Computed values

Task: estimate the r2SCAN+D4 result for C8O4Se2 (space group Pnnm, #58).
Answer: energy of formation 0.00 eV per atom

Task: estimate the r²SCAN result for Ruddlesden-Popper Sr4Fe3O10.
Answer: energy of formation -2.39 eV per atom

Task: estimate the r²SCAN result for GdOs2B2 (space group Fddd, #70).
Answer: energy of formation -0.51 eV per atom

Q: What does r2SCAN+rVV10 give for Fr2CuVS4 (space group Fddd, #70)?
A: The energy of formation is -1.21 eV per atom.